[transition-state theory on rev-vdW-DF2//r²SCAN+rVV10] bare amorphous HfO2, reaction Hf(OtBu)4 → Hf(OtBu)3* + OtBu* (Hf(OtBu)4 = tetrakis(tert-butoxo)hafnium), 1.19 nm² cell, gas at 10 Pa (remark: this method missed its lab check on sticking probabilities; crowded by its periodic images; one patch of a glass that a learned potential made): Arrhenius activation energy for reaction from the adsorbed state (250 °C) = 0.45 eV, log10 of the rate constant from the adsorbed state in s⁻¹ at 250 °C = 8.2, lg(k_rev/s⁻¹), T = 250 °C = 6.8, log10 of the one-way (forward) rate per site in s⁻¹ at 250 °C, with no reverse reaction = 4.0
[transition-state theory on optB88-vdW//r²SCAN+rVV10] clean TiN(100) surface, reaction Mo(CO)6 → Mo(CO)5* + CO* at a full inhibitor layer of CF3COOH (bound by CF3COOH → C2O2F3* + ½ H2; 5.6 per nm²), 1.78 nm² cell, gas at 10 Pa (remark: not checked against measurements; a surface atom is drawn up, over an unknown barrier; from a constrained structure, not a true saddle; with estimated vibrations): Arrhenius activation energy for reaction from the adsorbed state (250 °C) = 4.61 eV, log10 of the rate constant from the adsorbed state in s⁻¹ at 250 °C = -33.8, lg of the reactive collision probability at the surface at 250 °C = -47.0
[optB88-vdW//r²SCAN+rVV10] amorphous SiO₂ film surface with an areal OH density of 4.1/nm², reaction O-H* + GaMe3 → O-GaMe2* + CH4 (GaMe3 = trimethylgallium) at a full inhibitor layer of (dimethylamino)trimethylsilane (bound by SiMe3(NMe2) + H* → SiC3H9* + C2H7N; 2.8 per nm²), less one molecule per cell,, 1.45 nm² cell (remark: not checked against measurements; one patch of a glass that a learned potential made; the slab has a lower form): transition-state energy relative to the separated reactants = 0.19 eV, activation energy from the adsorbed state = 0.88 eV, E_TS(inhibited) − E_TS(uninhibited), each at its best site = 0.66 eV, reaction energy before product desorption, relative to the separated reactants = -1.80 eV, ΔE, separated reactants → separated products = -1.52 eV
[r²SCAN+rVV10] bare Ru(0001), reaction C7H18NSi* + H2 → SiMe3(NEt2) + H* at a full inhibitor layer of (diethylamino)trimethylsilane (bound by SiMe3(NEt2) → SiC7H18N* + ½ H2; 1.9 per nm²), 1.57 nm² cell (remark: this method missed its lab check on layers' densities and losses): reaction energy before product desorption, relative to the separated reactants = -0.44 eV
[transition-state theory on optB88-vdW//r²SCAN+rVV10] clean W(110) surface, (cyclopentadienyl)tris(dimethylamido)hafnium adsorbed on a full inhibitor layer of butanethiol (bound by BuSH → C4H9S* + ½ H2; 6.1 per nm²), less one molecule per cell,, 1.48 nm² cell, gas at 10 Pa (remark: not checked against measurements; the reference layer relaxed to a lower form; with estimated vibrations): base-10 logarithm of the equilibrium fractional coverage of the intact adsorbate at 250 °C, without reactions = -8.1